Simulation summary

Compound  Case  Method  Remark  Result
α-quartz SiO2(0001) with 9.7 geminal silanols per nm²  reaction O-H* + HfCl4 → O-HfCl3* + HCl (first ligand exchange), 1.44 nm² supercell  ωB97M-V//r²SCAN+rVV10  not checked against measurements  pre-reaction adsorption energy, negative when bound -1.33 eV; energy of reaction between isolated reactants and isolated products -0.43 eV; energy of reaction from isolated reactants to isolated products, at the best site identified -0.76 eV; reaction energy excluding product desorption (separated reactants to adsorbed products) -0.87 eV; E_des (product) 0.45 eV
Si(111), with one Cl on each top Si atom  etch step (*Si)3SiCl + Cl2(g) → (*Si)2SiCl2 + *SiCl (Cl2 breaking the Si-Si back bond), 1.15 nm² cell  ωB97M-V//r²SCAN+rVV10  not checked against measurements  binding energy of the reactant on the surface before reaction (negative if bound) -0.18 eV
Si(001)-(2×1) with all other surface sites capped by H  reaction SiH3Cl(g) → SiH3* + Cl* (dissociative adsorption) at neighbouring atoms of two dimers in one row (bare Ge and bare Ge), 2.36 nm² supercell  r²SCAN+rVV10  not checked against measurements  pre-reaction adsorption energy, negative when bound -0.36 eV; reaction energy relative to the separated reactants -1.91 eV